Simulation summary

crystal, case, functional, remark, result
V_O + F near the interface of a-ZrO₂ on a-Al₂O₃, "z = 0.9 Å into amorphous Al₂O₃, with z = 0 at interface 1", HSE, one site in one model; includes a wider rearrangement of the stack; a lower structure may be missing; not checked against measurements, "binding energy with respect to atomic F (positive = exothermic binding) at EF = EV of amorphous ZrO₂ 2.45 eV; binding energy Eb referenced to an isolated F atom, positive for a bound state, for the Fermi level at the middle of the amorphous ZrO₂ band gap 4.98 eV"
an N vacancy with added F near the interface of Si3N4 on Si(001), 2.1 Å into the amorphous Si3N4 from interface 1, HSE, one site in one model; a lower state of another sort isn't counted; includes a wider rearrangement of the stack; the defect moves or rebonds away from this site; not checked against measurements, energy required to remove F as a free atom with EF at the top of the Si valence band 7.04 eV; energy required to remove F as a free atom with EF at the center of the Si bandgap 7.61 eV
an O vacancy with added F near the interface of amorphous HfO2 on amorphous Al2O3, 1.9 Å into the amorphous Al2O3 from interface 1, HISS, one site in one model; not checked against measurements, "energy released on binding a free F atom, with the defect in charge state +1 both before and after 7.40 eV; binding energy of F relative to a free F atom (positive if bound), Fermi level at the CBM of amorphous HfO₂ 5.18 eV"
"N substituting for O, with F added, near the a-SiO₂/a-InGaZnO₄ interface", "z = 3.0 Å into amorphous InGaZnO₄, with z = 0 at interface 1", r²SCAN, one site in one model; includes a wider rearrangement of the stack; its depth differs with its charge; not checked against measurements, "energy released on binding a free F atom, with the defect in charge state +1 both before and after 3.59 eV"